When VWN2Se2 (P4/mmm, No. 123) (+3% biaxial strain in the (001) plane, other dimensions held) is calculated with PBE+D3(BJ), the nearest-neighbor distance averaged over all atoms is 2.248 angstrom, the shortest center-to-vertex distance in the Se coordination polyhedron is 2.594 angstrom and the first-shell Se bond distance (max.) is 2.935 angstrom.
When beta-Si3N4 (P63/m, No. 176) (+1.5% biaxial strain in the (0001) plane, other dimensions held) is calculated with GGA-PBE, the nearest-neighbor distance averaged over all atoms is 1.761 angstrom, the shortest center-to-vertex distance in the N coordination polyhedron is 1.760 angstrom and the first-shell N bond distance (max.) is 1.768 angstrom.
We ran GGA-PBEsol on Ti2Ta2Ru5Ni (P4mm, No. 99) (on the lattice of Ti2Ta2Co5Ni) and found that its nearest-neighbor distance averaged over all atoms is 2.522 angstrom and its mean distance between the Ru site and its first-shell neighbors is 2.694 angstrom.
When ZnWO4 (P2/c, No. 13) (+2% biaxial strain in the (100) plane, other dimensions held) is calculated with GGA-PBE, the nearest-neighbor distance averaged over all atoms is 1.902 angstrom, the shortest center-to-vertex distance in the W coordination polyhedron is 1.816 angstrom and the first-shell W bond distance (max.) is 2.177 angstrom.
We ran GGA-PBEsol on GeSi2N4 (Imma, No. 74) (+1.12% shear strain between [010] and [001]) and found that its nearest-neighbor distance averaged over all atoms is 1.827 angstrom, its shortest center-to-vertex distance in the Ge coordination polyhedron is 1.957 angstrom and its first-shell Ge bond distance (max.) is 1.980 angstrom.
We ran PBE+D3(BJ) on orthorhombic HgO (+2.25% shear strain between [001] and [100]) (remark: doubtful) and found that its nearest-neighbor distance averaged over all atoms is 2.066 angstrom, its shortest center-to-vertex distance in the Hg coordination polyhedron is 2.063 angstrom and its first-shell Hg bond distance (max.) is 2.075 angstrom.
When TiTaAl2 (Pmmm, No. 47) (on the lattice of TiTaSi2) is calculated with GGA-PBE, the nearest-neighbor distance averaged over all atoms is 2.596 angstrom and the ⟨d⟩ from the Al site to its 12 NNs is 2.815 angstrom.
When TiTaSi (Pnma) (on the lattice of HfTaSi) is calculated with GGA-PBEsol, the nearest-neighbor distance averaged over all atoms is 2.634 angstrom and the ⟨d⟩ from the Ti site to its 9 NNs is 2.903 angstrom.
When SnGeO2 (P4/nmm, No. 129) (+3% biaxial strain in the (001) plane, other dimensions held) is calculated with r2SCAN+rVV10, the nearest-neighbor distance averaged over all atoms is 2.171 angstrom, the shortest center-to-vertex distance in the Sn coordination polyhedron is 2.224 angstrom and the first-shell Sn bond distance (max.) is 2.224 angstrom.
When a two-dimensional (2D) nanosheet of GeInSbTe4 is calculated with GGA-PBE, the nearest-neighbor distance averaged over all atoms is 2.955 angstrom, the distance between the outermost atomic planes is 10.87 angstrom, the a-axis lattice constant is 4.276 angstrom and the ⟨d⟩ from the In site to its 6 NNs is 3.037 angstrom.
We ran r²SCAN on K2AuSbCl6 (Fm-3m, No. 225) (on the lattice of K2AgSbCl6) and found that its nearest-neighbor distance averaged over all atoms is 2.857 angstrom and its ⟨d⟩ from the Au site to its 6 NNs is 2.652 angstrom.
When RbCaBr2I (Pmma) (+2.4% uniaxial strain along [001], other dimensions held) is calculated with GGA-PBE, the nearest-neighbor distance averaged over all atoms is 3.097 angstrom, the shortest center-to-vertex distance in the Rb coordination polyhedron is 3.697 angstrom and the first-shell Rb bond distance (max.) is 4.319 angstrom.
When Zr3Si3N8 (P-6, No. 174) is calculated with GGA-PBEsol, the nearest-neighbor distance averaged over all atoms is 1.834 angstrom, the a-axis lattice constant is 8.323 angstrom, the unit-cell edge length c is 3.148 angstrom and the ⟨d⟩ from the Zr site to its 4 NNs is 2.030 angstrom.
We ran GGA-PBEsol on Pb3C2Ge (P3m1) (+4.5% uniaxial strain along [0001], other dimensions held) and found that its nearest-neighbor distance averaged over all atoms is 2.396 angstrom, its shortest center-to-vertex distance in the Ge coordination polyhedron is 2.710 angstrom and its first-shell Ge bond distance (max.) is 2.924 angstrom.
We ran GGA-PBE on Ni3Sn2Sb2 (C2/m) (+1% uniaxial strain along [001], other dimensions held) and found that its nearest-neighbor distance averaged over all atoms is 2.602 angstrom, its shortest center-to-vertex distance in the Sb coordination polyhedron is 2.548 angstrom and its first-shell Sb bond distance (max.) is 2.775 angstrom.
We ran GGA-PBE on VTiSi2 (Pmmm) (on the lattice of HfTiSi2) and found that its nearest-neighbor distance averaged over all atoms is 2.698 angstrom and its ⟨d⟩ from the V site to its 12 NNs is 2.848 angstrom.